{"formula": "TiSi2-type titanium digermanide", "xc": "r2SCAN", "net magnetization [μB/atom]": 0.00}